Computed values

YTlSnI$_6$ [P312, #149], on the lattice of YTlGeI6
functional: DFT (PBEsol)
remark: without LO-TO splitting
ω$_{max}$(Γ): 171 cm-1